Computed values

Formula; System; Method; Remark; Result
gas-phase ligand exchange Pt(MeCp)(CH3)3 + Zn(C2H5)2 → Pt(C2H5)(MeCp)(CH3)2 + Zn(C2H5)(CH3); -; transition-state theory with Eckart tunneling on PW6B95-D3(BJ)//ωB97X-D3(BJ); "not checked against measurements; a far lower saddle may exist; another path may be far faster"; "log10(k∞/cm³ molecule⁻¹ s⁻¹) at 100 °C -40.0; log10(k∞/cm³ molecule⁻¹ s⁻¹) at 200 °C -35.2; log10(k∞/cm³ molecule⁻¹ s⁻¹) at 300 °C -32.0; log10(k∞/cm³ molecule⁻¹ s⁻¹) at 400 °C -29.7"
a-Al2O3 slab with 7.2 surface OH per nm²; "reaction [C6H6N]* + Mo(MeCp)(CO)2(NO) → [C6H6N]Mo(MeCp)(CO)(NO)* + CO (Mo(MeCp)(CO)2(NO) = dicarbonyl(methylcyclopentadienyl)(nitrosyl)molybdenum) at a full inhibitor layer of aniline (bound by aniline + OH* → C6H6N* + H2O; 4.5 per nm²), less one molecule per cell,, 1.11 nm² cell, gas at 10 Pa"; transition-state theory on rev-vdW-DF2//r2SCAN+rVV10; "not checked against measurements; an unconfirmed saddle; one patch of a glass that a learned potential made; the slab has a lower form; with estimated vibrations"; "log10 of the site-normalised net rate (s⁻¹) at 150 °C, parallel reactions not considered -24.7; log10 of the site-normalised net rate (s⁻¹) at 250 °C, parallel reactions not considered -20.5; log10 of the site-normalised net rate (s⁻¹) at 350 °C, parallel reactions not considered -17.6"
Pca2_1 HfO2 (100) slab in vacuum (6 cation layers); polar axis c, at -1.5% biaxial strain, bare; PBEsol on r2SCAN+rVV10 geometries; not checked against measurements; "γ_surf (mean of both faces, relative to the equally strained crystal) 1.7 J/m2; energy difference ΔE relative to the undeformed monoclinic (P21/c) bulk crystal 501.6 meV per cation; energy of the corresponding bulk at the same strain with respect to unstrained monoclinic (P21/c) bulk 80.7 meV per cation; absolute value of the vacuum-level discontinuity across the film 0.00 eV"
S_Se in free-standing monolayer 1T-HfSe2; -; r2SCAN+rVV10; not checked against measurements; formation energy when neutral (from α-S and solid Se) -0.41 eV
TiN(111), with a full layer of NH in the places of the next N; reaction N-H* + Ru(EtCp)2 → N-Ru(EtCp)* + EtCpH (Ru(EtCp)2 = bis(ethylcyclopentadienyl)ruthenium), 0.93 nm² cell, gas at 10 Pa; transition-state theory on r2SCAN+rVV10; "this method missed its lab check on sticking probabilities; a structure isn't fully relaxed; crowded by its periodic images; the path was followed in a higher electronic state"; "Arrhenius activation energy of the surface reaction starting from the adsorbed state at 250 °C 3.08 eV; log₁₀ of the Arrhenius prefactor for the surface reaction starting from the adsorbed state, in s⁻¹, at 250 °C 13.8; log10[k(250 °C)/s⁻¹] for the adsorbed precursor state reacting -15.9; lg(k_rev/s⁻¹), T = 250 °C 3.2; log10 of the reactive sticking coefficient at 250 °C -24.6"
the gas-phase dissociation AsH2(iPr) → AsH2 + iPr; -; PBE0-D3(BJ)//ωB97X-D3(BJ); not checked against measurements; bond cleavage energy at 0 K 2.36 eV
alpha-Si3N4; interstitial Zn atom (Zn(i)); G₀W₀@r2SCAN + r2SCAN relaxation energies; "a lower state may be missing; the guest may have taken a host atom's site; an unsure finite-size correction; the carriers may be the host's own; a charge may not be stable; the host's gap may be too narrow; not converged with the cell's size; not checked against measurements"; (−3/−4) charge transition level above the VBM 6.12 eV
two-atom system of uncharged B and F in free space; lowest electronic state found, spin-unrestricted; scalar-relativistic MP2; unlike r2SCAN's; "Nα − Nβ at R = 0.25 Å 0.00; Nα − Nβ at R = 0.4 Å 2"